DFT results

| Formula | Space group | Case | Theory | Result |
|---|---|---|---|---|
| rubidium copper fluoride (RbCuF₄) | Immm | - | r2SCAN | largest atomic moment 1.14 μB; magnetisation 0.00 T; lead of parallel spins over the best other order -178 meV per magnetic atom |
| Mn2Fe6O11 | C2/m | - | r2SCAN | largest atomic moment 3.69 μB; magnetisation 0.02 T; size of the spin polarisation at Fermi level 4 %; lead of parallel spins over the best other order -219 meV per magnetic atom |
| KPt4P | P4/nbm | - | r2SCAN | volume 20.1 Å³/atom |
| cesium thallium chloride (Cs₃Tl₂Cl₅) | Cmmm | - | HSE06 | theoretical band gap 4.18 eV |
| AsSb₃Sr₂Zn₂ | I4mm | - | PBE | magnetic moment 0.00 μB/atom |
| lithium calcium titanium oxide (Li₂CaTiO₄) | I-42m | - | HSE06 | volume 11.2 Å³/atom |
| lutetium titanium selenide (LuTi₂Se₄) | C2/m | - | r2SCAN | density 6.26 g/cm³; energy above competing phases 56 meV/atom; cohesive energy 4.96 eV/atom; states at Fermi level 0.26 per eV per atom |
| Mn3AlC | Pm-3m | - | r2SCAN | shear modulus 78 GPa; Young's modulus 192 GPa |
| ScFe6P4 | P-6m2 | - | r2SCAN | theoretical band gap 0.00 eV |
| nickel manganese vanadium oxide (NiMnVO₅) | C2/c | - | PBE+U | theoretical band gap 0.83 eV |
| EuF₆Si | R-3m | gap: HSE06, wavelength: 589, thickness: 500 | r2SCAN | theoretical Kane energy of the transition across the least direct gap 0.00 eV |
| rhodium vanadate (RhVO₄) | I4₁md | - | r2SCAN | volume 10.1 Å³/atom |